DFT results

[r2SCAN+rVV10] free-standing Hf₀.₅Zr₀.₅O₂ slab (parent phase: monoclinic P21/c, orientation: (-111), cation layers: 5), Hf and Zr in alternate planes, with 1 × (O added as a peroxide) on each face per 44 Å² cell (remark: not checked against measurements): out-of-plane distance between metal-ion layers 1 and 2, numbered from the termination with the higher vacuum level = 3.172 Å, out-of-plane distance between metal-ion layers 2 and 3, numbered from the termination with the higher vacuum level = 3.150 Å, out-of-plane distance between metal-ion layers 3 and 4, numbered from the termination with the higher vacuum level = 3.151 Å, out-of-plane distance between metal-ion layers 4 and 5, numbered from the termination with the higher vacuum level = 3.170 Å
[r2SCAN+rVV10] freestanding (001)-oriented ZrO₂ thin film 6 cation layers thick, cut from the ferroelectric orthorhombic Pca2_1 phase, polar axis c, with 1 × (Cl⁻ added on the positive face and H⁺ added on the negative face) per 27 Å² cell (remark: not checked against measurements): vertical distance from cation layer 1 to cation layer 2, counted from the surface with positive bound charge = 2.375 Å, vertical distance from cation layer 2 to cation layer 3, counted from the surface with positive bound charge = 2.510 Å, vertical distance from cation layer 3 to cation layer 4, counted from the surface with positive bound charge = 2.521 Å, vertical distance from cation layer 4 to cation layer 5, counted from the surface with positive bound charge = 2.551 Å, vertical distance from cation layer 5 to cation layer 6, counted from the surface with positive bound charge = 2.508 Å
[r2SCAN+rVV10] a free-standing (110) film of 2 cation layers cut from tetragonal (P42/nmc) HfO2, indexed on a 3.6 × 3.6 × 5.2 Å cell, bare, held to its symmetry (remark: not checked against measurements; keeps its phase only while its symmetry is held): distance between cation planes 1 and 2, counting inward from the surface (average of top and bottom faces) = 2.608 Å